Computed values

Calculations on Cr5Te4Se4 (space group C2/m) with r2SCAN yield a bulk modulus of 52 GPa.
Calculations on YHf$_2$N$_3$ (space group P6$_3$/mmc) with r2SCAN yield a volume of 13 Å³/atom.